DFT results

CoAl2Si2 in C2/m; DFT-r2SCAN; shear modulus: 65 GPa; Young's modulus: 169 GPa